DFT results

compound  space group  system  theory  remark  result  experiment
Hf2TiN2  C2/m  (201) surface  DFT-r2SCAN  -  specific surface energy 2.05 J m-2  -
LiV(HPO4)2  P21212  -  r2SCAN+U+rVV10  -  volume 9.8 Å3/atom  -
AsCaNSr₂  #74  -  r2SCAN+rVV10  -  net magnetization 0.00 μB per atom  -
sodium zinc arsenide (NaZnAs)  #129  -  r2SCAN+rVV10  -  calculated bandgap energy 0.95 eV  -
B₃NTi₃  #63  -  DFT-HSE06  -  volume 9.3 Å3/atom  -
SrTa2N4  Cmcm  -  HSE06 under pressure (with r2SCAN's cells and pressures)  -  volume deformation potential a_V of the smallest direct HSE06 gap 3.33 eV  -
yttrium cobalt boride (YCo₃B₂)  #191  -  DFT-PBEsol  -  ρ_calc 7.56 g cm⁻³; electronic density of states at the Fermi level N(E_F) 0.50 per eV per atom  -
calcium nitride (Ca₃N₂)  #164  -  DFT-HSE06  -  calculated bandgap energy 2.82 eV  Ca3N2 (α, anti-bixbyite, Ia-3): band gap = 1.55 eV
magnesium rhodium germanide (MgRhGe₂)  #63  -  DFT-r2SCAN  -  incompressibility 108 GPa  -
actinium gallium oxide (AcGaO₃)  #167  -  G0W0 from r2SCAN  -  G0W0-corrected r2SCAN minimum direct band gap 5.48 eV; E_g,dir − E_g (G0W0 on r2SCAN) 0.16 eV  -
hafnium zirconium oxide (HfZrO₄)  #14  -  G0W0 with the Bethe-Salpeter equation (from r2SCAN)  -  calculated optical energy gap from BSE on top of G0W0 5.43 eV; lowest direct exciton energy (G0W0+BSE) 5.43 eV; calculated exciton binding energy E_b accounted for in the optical band gap 0.47 eV  -
HgSiTe₄Tl₂  #121  -  DD-RSH-CAM with spin-orbit coupling  -  calculated lowest direct band-to-band transition energy minus band gap in DD-RSH-CAM 0.05 eV  -
Be₂SSe  #160  -  diffusion Monte Carlo on cohesion (with LDA's fixed nodes, against r2SCAN)  -  DMC correction to the cohesive energy -0.18 eV per atom  -
lead hafnium zirconium oxide (Pb₂HfZrO₆)  #146  -  DFT-HSE06  -  calculated bandgap energy 4.10 eV  -
thorium tin carbide (Th₂SnC₂)  #15  -  DFT-r2SCAN  -  ρ_calc 9.11 g cm⁻³; E_coh 6.57 eV per atom; electronic density of states at the Fermi level N(E_F) 0.357 per eV per atom  -
CaGaAs  Pnma  -  DFT-r2SCAN  -  formation energy -0.93 eV per atom  -
B₃Li₅Na₄O₉  #15  -  DFT-r2SCAN  -  ρ_calc 2.41 g cm⁻³; decomposition energy ΔE_d (compound minus competing phases) -1 meV/atom; E_coh 4.99 eV per atom  density = 2.37 g/cm³ (single crystal, directly measured density)
intermetallic MgPdAu₄  #12  (100) surface plane  DFT-r2SCAN  -  work function Φ 4.82 eV  -
calcium tin fluoride (CaSnF₆)  #225  -  DFT-r2SCAN  -  net magnetization 0.00 μB per atom  -
iron tantalum oxide (Fe₄Ta₂O₉)  #9  -  r2SCAN+U  -  net magnetization 0.00 μB per atom  -
beta-MnS  -  -  the relaxation of a second structure type (r2SCAN+rVV10)  -  change in DFT band gap on transformation to the rock-salt structure -0.35 eV; ΔV/V for the transformation to the NaCl-type structure -18.7 %  -
intermetallic Fe₄Zn  #69  -  DFT-r2SCAN  -  volume 12.1 Å3/atom  -
titanium tantalum silicide (TiTaSi)  #70  -  DFT-r2SCAN  -  ρ_calc 9.02 g cm⁻³; decomposition energy ΔE_d (compound minus competing phases) -2 meV/atom; E_coh 6.45 eV per atom; electronic density of states at the Fermi level N(E_F) 0.66 per eV per atom  -
intermetallic Nd₂PdAu₂  #12  -  DFT-HSE06  4f levels left out  calculated bandgap energy 0.00 eV  -